Ga2Si2O7 (C2/c, #15) was studied in HSE06, where its theoretical least direct gap equals 5.98 eV. BeB12H10 (C2/c, #15) was studied in r2SCAN, where its energy of formation equals -0.21 eV per atom. a NiZnAs(102) slab (P-42m, #111) (spin-unpolarized) was studied in r2SCAN, where its surface energy equals 0.86 J/m². Within the study of a defect (r2SCAN, against HSE06's band edges), Fe incorporated on the Co sublattice (FeCo) in Ta4Co5Sb5 (I-4, #82) is found to have a defect's formation energy in mid-gap, under the growth that favours it of 0.51 eV.